| Compound | Symmetry | Theory | Remark | Result |
|---|---|---|---|---|
| Al2Br8Mg | #15 | HSE06 hybrid DFT | - | calculated least direct gap 5.22 eV; calculated band gap with spin-orbit coupling 5.13 eV |
| C10H18 | #14 | HSE06 hybrid DFT | - | calculated least direct gap 6.10 eV; calculated band gap with spin-orbit coupling 5.88 eV |
| AmLa3O7 | #63 | HSE06 hybrid DFT | - | calculated least direct gap 2.53 eV |
| BaTe3 | #113 | HSE06 hybrid DFT | - | calculated least direct gap 1.60 eV; calculated band gap with spin-orbit coupling 1.40 eV; calculated least direct gap with spin-orbit coupling 1.40 eV |
| AmBO5Si | #144 | HSE06 hybrid DFT | - | calculated least direct gap 3.45 eV |
| AgBr6Fr2Pm | #225 | HSE06 hybrid DFT | 4f levels left out | calculated least direct gap 4.85 eV; calculated band gap with spin-orbit coupling 4.43 eV; calculated least direct gap with spin-orbit coupling 4.73 eV |
| KCu7S4 | P1 | HSE06 hybrid DFT | - | calculated least direct gap 1.46 eV; calculated band gap with spin-orbit coupling 1.45 eV |
| Cl6K3Na2Tl | #12 | HSE06 hybrid DFT | - | calculated least direct gap 5.00 eV; calculated band gap with spin-orbit coupling 4.75 eV; calculated least direct gap with spin-orbit coupling 4.76 eV |
| Ca2Se3Sr | #71 | HSE06 hybrid DFT | - | calculated least direct gap 3.63 eV; calculated band gap with spin-orbit coupling 2.85 eV; calculated least direct gap with spin-orbit coupling 3.55 eV |
| C12H9ClN2O4 | P-1 | r2SCAN+rVV10 | - | calculated least direct gap 1.51 eV |
| BiLaO4 | #88 | HSE06 hybrid DFT | - | calculated least direct gap 2.75 eV; calculated band gap with spin-orbit coupling 2.77 eV; calculated least direct gap with spin-orbit coupling 2.77 eV |
| EuK3O8V2 | #11 | HSE06 hybrid DFT | - | calculated least direct gap 3.23 eV |
| C3CsMnN3S3 | #14 | HSE06 hybrid DFT | - | calculated least direct gap 4.27 eV |
| H2Mn3O6 | #12 | HSE06 hybrid DFT | - | calculated least direct gap 2.68 eV |
| BFSe | #6 | HSE06 hybrid DFT | - | calculated least direct gap 4.43 eV; calculated band gap with spin-orbit coupling 4.36 eV |
| NdO8Rb3V2 | #164 | HSE06 hybrid DFT | 4f levels left out | calculated least direct gap 5.06 eV |